Calculated properties

Compound  Space group  Method  Result
Sr6PtAs2N  P21/c  r2SCAN+rVV10  average Bader charge of Sr 1.34 e; average Bader charge of Pt -1.94 e; average Bader charge of As -2.05 e; average Bader charge of N -2.02 e
ScPd5Ag2  I4/mmm  r²SCAN  elastic tensor component C11 189 GPa; elastic tensor component C12 115 GPa; elastic tensor component C13 132 GPa; elastic tensor component C33 185 GPa; elastic tensor component C44 77.6 GPa; elastic tensor component C66 66.9 GPa
BaPtBr4  I-4m2  r2SCAN+rVV10  absolute value of the nuclear quadrupole coupling constant of bromine 302 MHz; frequency of the uppermost Br NQR line 156 MHz
Eu2AmTaO6  P21/c  r²SCAN  principal EFG component Vzz at the Eu site -12.3 ×10²¹ V/m²; (Vxx − Vyy)/Vzz at the Eu site 0.91; absolute value of the nuclear quadrupole coupling constant of europium 269 MHz; frequency of the uppermost Eu NQR line 72.1 MHz; principal EFG component Vzz at the Ta site -4.61 ×10²¹ V/m²; (Vxx − Vyy)/Vzz at the Ta site 0.90
AlCuPt2La  I-4m2  r²SCAN  unscreened free-electron (Drude) plasma energy 5.03 eV; smallest eigenvalue of the unscreened plasma frequency tensor 4.27 eV; lowest plasmon energy 13.16 eV; plasmonic figure of merit −ε′/ε″ at 633 nm 0.26; percentage of solar radiation absorbed by an opaque slab 37 %; visible light transmittance of a 10 nm film 31 %
PaAgCaS4  Imma  r2SCAN+rVV10  nearest-neighbour Ag–S distance 2.54 angstrom; nearest-neighbour Pa–S distance 2.58 angstrom; nearest-neighbour Ca–S distance 2.78 angstrom
cubic perovskite rubidium trifluorozincate  -  r²SCAN  mean atoms-in-molecules (AIM) basin volume for Rb 21.4 Å3; mean atoms-in-molecules (AIM) basin volume for Zn 8.6 Å3; mean atoms-in-molecules (AIM) basin volume for F 13.1 Å3
GaNbTaC  P63mc  r²SCAN  formation energy per atom -0.6 eV/atom
Ba2ZrSe4  I4/mmm  r2SCAN+rVV10  mean atoms-in-molecules (AIM) basin volume for Ba 29.1 Å3; mean atoms-in-molecules (AIM) basin volume for Zr 12.7 Å3; mean atoms-in-molecules (AIM) basin volume for Se 37.0 Å3
Al3IrMg3Ge2  P-62m  r²SCAN  real relative permittivity (n² − k²) at 633 nm 9.3; imaginary part of the dielectric function at 633 nm 17
Dy2Ni2In  Cmmm  r²SCAN  reflectance (λ = 450 nm) 49 %; reflectance (λ = 550 nm) 52 %; reflectance (λ = 633 nm) 58 %; reflectance (λ = 650 nm) 59 %
Y2MoTe3O12  Pnma  r2SCAN+rVV10  elastic tensor component C11 68.9 GPa; elastic tensor component C12 32.9 GPa; elastic tensor component C13 38.8 GPa; elastic tensor component C22 184 GPa; elastic tensor component C23 59.8 GPa; elastic tensor component C33 146 GPa